Computed values

1. a-SiO2 slab with 4.1 surface OH per nm², reaction O-H* + ZrCl4 → O-ZrCl3* + HCl, 1.45 nm² supercell: r2SCAN+rVV10 (remark: this method missed its lab check on barriers; one patch of a glass that a learned potential made; the slab has a lower form) activation energy E_a referenced to the adsorbed state 0.61 eV, E_TS relative to the separated reactants -0.69 eV
2. Si(111) whose top-layer Si atoms each carry one H, etch step (*Si)3SiH + H2O(g) + NH3(g) → (*Si)3Si(OH) + H2(g) + NH3(g) (H2O replacing H, with NH3 as the proton's relay), 1.15 nm² surface cell: rev-vdW-DF2//r2SCAN+rVV10 (remark: r2SCAN+rVV10 missed its lab check on barriers; a higher saddle may lie on the way; the saddle covers only part of the step) activation energy E_a, referenced to the adsorbed state 0.76 eV, transition state energy with respect to the separated reactants 0.25 eV, reverse barrier from the adsorbed products 1.06 eV
3. hydroxylated monoclinic-phase HfO2 (-111), OH site density 2.3 per nm² terminal plus 2.3 per nm² bridging, reaction O-H* + HfI4 → O-HfI3* + HI (first ligand exchange), 1.31 nm² surface cell: r2SCAN+rVV10 (remark: this method missed its lab check on barriers; a higher saddle may lie on the way; a lower path may exist; other bonds change too) E_a (relative to the adsorbed state) 1.19 eV, overall reaction barrier, maximum energy rise from any state to a subsequent state, including product desorption 1.35 eV
4. otherwise Cl-passivated Si(001)-2×1 surface, reaction C2H4(g) → C2H4* (addition to dangling bonds; one C atom bonds to each site) at the two atoms of one dimer (bare Ge and bare Ge), 2.36 nm² surface cell: HSE06-D3(BJ)//r2SCAN+rVV10 (remark: r2SCAN+rVV10 missed its lab check on barriers) E_a (relative to the adsorbed state) 0.31 eV, E_TS relative to separated reactants -0.71 eV, reverse activation energy 1.11 eV
5. Si3N4 (amorphous, 4.3 F and 4.3 NH per nm² of surface), reaction N-H* + Hf(NMe2)4 → N-Hf(NMe2)3* + HNMe2 (Hf(NMe2)4 = tetrakis(dimethylamido)hafnium), 1.16 nm² supercell: r2SCAN+rVV10 (remark: this method missed its lab check on barriers; crowded by its periodic images; its edge-sharing tetrahedra may be unusually reactive; one patch of a glass that a learned potential made; the slab has a lower form) activation energy E_a referenced to the adsorbed state 0.55 eV, E_TS relative to the separated reactants -0.85 eV
6. H-covered Ge(111), reaction BCl3(g) + H* → BCl2* + HCl(g) (exchange with a surface group; the two bonds swap partners) at a surface Ge atom, 1.25 nm² cell: ωB97M-V//r2SCAN+rVV10 (remark: not checked against measurements) E_a (relative to the adsorbed state) 1.49 eV, E_TS relative to separated reactants 1.37 eV, reverse barrier from the adsorbed products 1.04 eV, overall reaction barrier, maximum energy rise from any state to a subsequent state, including product desorption 1.49 eV
7. clean TiN (100) facet, reaction Ru(EtCp)2 → C14H17Ru* + H* (by C-H scission, on the surface's metal atoms; Ru(EtCp)2 = bis(ethylcyclopentadienyl)ruthenium), 1.16 nm² supercell: r2SCAN+rVV10 (remark: this method missed its lab check on barriers; crowded by its periodic images; its electronic state is in doubt) activation energy E_a referenced to the adsorbed state 1.41 eV
8. adsorbate-free m-ZrO2(-111), etch step CH3F(g) → CH3 (on 1 O) + F (on 1 Zr) (CH3F breaking its C-F bond), 1.33 nm² surface cell: RPBE//r2SCAN+rVV10 (remark: not checked against measurements) activation energy E_a, referenced to the adsorbed state 1.65 eV, transition state energy with respect to the separated reactants 1.54 eV, reverse activation energy 2.73 eV